formula	symmetry	measured	functional	remark	formation energy [eV per atom]
AlGa3As3Sb	R3m, #160	-	r2SCAN+D3(BJ)	doubtful: it includes the strain energy of another functional's geometry	-0.4
ordered V2Te0.5Se0.5	Imma, #74	-	BEEF-vdW	-	-0.3
Co2ZrP2	P-3m1, #164	-	LAK	doubtful: it includes the strain energy of another functional's geometry	-0.7
YAcNa2Te3S	Pm, #6	-	PBEsol	-	-1.4
MgHg2CdSSe3	Pm, #6	-	PET-OMat-S (machine-learned potential)	-	-0.6
Ca3SeO6	R-3, #148	-	rev-vdW-DF2	doubtful: it includes the strain energy of another functional's geometry	-2.4
Zn5Pt3	Cmmm, #65	-	LDA	doubtful: it includes the strain energy of another functional's geometry	-0.5
CuNb2C	R-3m, #166	-	RPA@r2SCAN	-	-0.3
IrCoBaO6	P312, #149	-	LDA	-	-1.7
TaMg5O6	C2/m, #12	-	r2SCAN+rVV10	doubtful: a missing or small moment may come from starting with too little spin, or none	-2.5
Cu3As	Pm-3m	Cu3As (phase not stated): formation enthalpy -2.8 kcal/mol, or -0.0304 eV/atom (298 K)	PBEsol	-	0.6
SnSi4GeC4	Cm, #8	-	r2SCAN	-	0.1
Zn3HgCd2Se6	P3m1, #156	-	optB86b-vdW	-	-0.5
ordered Rb0.5K0.5O3	C2/m, #12	-	LDA	doubtful: it includes the strain energy of another functional's geometry	-0.9
AlGaIn2P4	Cm, #8	-	r2SCAN+D3(BJ)	doubtful: it includes the strain energy of another functional's geometry	-0.5
AlZn3Pd3Ba3Si2	Cm, #8	-	PBEsol	-	-0.5
LaCu2BiO2S2	P4mm	-	HSE06	-	-1.5
ullmannite-type BiIrS	-	-	r2SCAN	-	-0.4
Ge2Sn2S3Se	Cm, #8	-	LDA	doubtful: it includes the strain energy of another functional's geometry	-0.4
CaSnF6	P312	-	LDA	-	-3.2
CdHf2C	R-3m, #166	-	RPA@r2SCAN	-	-0.6
Ca2GeAl	Cmcm, #63	-	MS-B86bl	-	-0.4
Ga2Tl2SSe3	R3m, #160	-	BEEF-vdW	-	-0.3
ordered In0.6Ga0.4As	I-4m2, #119	-	PET-OMAD-S (machine-learned potential)	-	-0.2